Calculated properties

With r2SCAN, we obtain for Zr incorporated on the Mn sublattice (Zr$_{\mathrm{Mn}}$) in CrB-type manganese monoboride (1 in 12) a density of states N(E) averaged over approximately E$_F$ ± 0.4 eV of 0.379 states/eV per atom, a degree of spin polarisation around E$_F$ of 9.30 %, a total spin moment per cell of 23.07 μB and a largest on-site spin moment of 2.324 μB.

Calculations on ordered PbSi$_{1.5}$Ge$_{2.5}$ (space group Imm2, orthorhombic) with r2SCAN yield a density of states N(E) averaged over approximately E$_F$ ± 0.4 eV of 0.099 states/eV per atom and a mixing energy relative to PbSi$_4$ and PbGe$_4$ in the Imm2 structure of -4.552 meV atom⁻¹.

With HISS, we obtain for CaPtZnAl2 (space group I4mm) a density of states N(E) averaged over approximately E$_F$ ± 0.4 eV of 0.406 states/eV per atom.

Calculations on LaPt$_4$Au$_8$ (space group I4/mmm, tetragonal) with r2SCAN yield a density of states N(E) averaged over approximately E$_F$ ± 0.4 eV of 0.397 states/eV per atom.